## rutile titanium(IV) oxide, vacancy on the Ti sublattice, total magnetization (μB): 2 for q = 0, 1 for q = -1
HSE results
remark: one charge is never the lowest (negative U); depends on the cell's size; the host also self-traps holes; such energies were too low in their lab check
vertical hole photoionization energy of the defect in charge state 0: 3.11 eV

## monoclinic hafnium(IV) oxide (P2₁/c, No. 14), complex formed by La at the Hf position and interstitial Cu, spin-polarized, total moment 0 μB at charge state 0 and 1 μB at charge state -1, not the lowest-energy structure but a metastable one at charge state 0
HISS results
remark: one charge is never the lowest (negative U); such values missed their lab check
vertical optical ionization energy, electron to the conduction band, initial charge state -1: 2.04 eV

## α-Al2O3 (R-3c), As on Al's site, net spin 0 μB at charge -2 and 1 μB at charge -3
DD-r2SCAN results
remark: one charge is never the lowest (negative U); such values missed their lab check
vertical optical ionization energy, electron to the conduction band, initial charge state -3: 3.65 eV
classical (Franck-Condon) emission energy for radiative hole capture at charge -3: 6.49 eV

## monoclinic zirconium(IV) oxide (P2₁/c, No. 14), Sr at the Zr position, total magnetization (μB): 1 for q = +1, 0 for q = 0
HISS results
remark: the same atoms are lower as another defect; the host also self-traps holes; such values missed their lab check
vertical hole photoionization energy of the defect in charge state +1: 2.86 eV